1. strontium yttrium fluoride SrY2F8 [C2], (001) face, 5.1 Å thin film: DFT-PBEsol VBM depth below vacuum 8.25 eV
2. Co2PtNiCu4 [P3m1], (11-20) surface, 6.4 Å film: DFT-r2SCAN magnetic moment 0.59 μB per atom
3. HfZrO4 [Pc]: DFT-PBEsol a-axis length 5.048 Å, unit-cell parameter b 5.026 Å, length of lattice vector c 5.231 Å, ρ 8.351 g/cm³, average nearest-neighbor distance ⟨dNN⟩ 2.060 Å, conventional-cell β 90.19 deg
4. intermetallic TiNbMo6 [Amm2], neutral titanium-on-molybdenum antisite (site 4 of 4), supercell size: 32 atoms: DFT-PBEsol electronic DOS in a window of about ±0.4 eV centered on the Fermi energy 0.683 states/eV per atom
5. NaLiPdZnO4 [P2/m]: MACE-MPA-0 (machine-learned potential) formation energy per atom -1.29 eV/atom
6. calcium tin selenide CaSn4Se6, (100)-oriented slab, thickness t ≈ 9 Å (ordered-cell indices), S substitution at the outermost Se sites: DFT-HSE06 calculated bandgap 0.00 eV
7. tantalum vanadium oxide Ta2VO6 [P42/mnm], silicon incorporated on the oxygen sublattice (site 1 of 2), substituted fraction x = 1/24: r2SCAN+rVV10 (remark: not the ground state) net spin magnetisation per cell 10 Bohr magnetons, largest atomic spin magnetic moment 2.220 Bohr magnetons
8. (001)-oriented pyrite-type GeN2 surface, 7.0 Å thin film: DFT-PBEsol EA 4.04 eV
9. (100)-oriented CaRhSiN surface [P4/nmm], 7.7 Å thin film: MACE-MPA-0 (machine-learned potential) surface energy σ 1.22 J/m^2
10. yttrium hafnium phosphide YHfP2, (11-20)-oriented slab, around 8 Å in thickness, indices relative to the ordered structure's axes: TASK electron work function 3.16 eV
11. Pt3TeS5 [Cm]: HSE06+D3(BJ) (remark: doubtful: it includes the strain energy of another functional's geometry) formation energy per atom -0.47 eV/atom
12. B3AlNAsP2 [Pm]: DFT (LDA) (remark: doubtful: it includes the strain energy of another functional's geometry) excess enthalpy over a mechanical mixture of Amm2 B3AlNP3 and Amm2 B3AlNAs3 21.11 meV atom⁻¹